With DFT-PBEsol, we obtain for ordered Ga$_{1.5}$Al$_{0.5}$O$_3$ [Cm, #8] (uniaxial strain ε = +1% along [001]) a maximum distance from Ga to its first-shell neighbors of 2.072 angstrom and a mean strain normal to the load axis of -0.335 %.